At the r²SCAN+rVV10 level, the etch step (*N)2(*NH)SiF + HCl(g) → (*N)(*NH)SiClF + *NH (HCl breaking the Si-N back bond (to *N)) on amorphous Si3N4 with 4.3 F and 4.3 NH per nm² (at the Si that starts bonded to F at 1.59, N at 1.69, N at 1.80 and N at 1.84 Å, whose 1.80 Å bond breaks, 1.16 nm² cell) (remark: this method missed its lab check on barriers; a ligand bridges two atoms, which the equation doesn't show; its edge-sharing tetrahedra may be unusually reactive; one patch of a glass that a learned potential made; one site of one small amorphous model; the surface is metastable, as it has a lower form) shows a backward barrier of 0.56 eV. At the HSE06-D3(BJ)//r²SCAN+rVV10 level, the reaction O-Mn(C5H5)* + N2H4 → O-Mn(NHNH2)* + CpH (co-reactant's ligand exchange; following O-H* + MnCp2 → O-Mn(C5H5)* + CpH; the grafted Mn is bonded to one O and one OH of the surface) on α-cristobalite SiO2(101) with single silanols (one OH per surface Si) at 4.9 per nm² (lateral cell area of 1.63 nm²) (remark: r2SCAN+rVV10 missed its lab check on barriers; other bonds change too; the reference surface isn't in its lowest form) shows an energy barrier of the reverse surface reaction, from adsorbed products of 0.50 eV and an energetic span of the reaction path, desorption included (largest rise from any state to a later one) of 1.45 eV.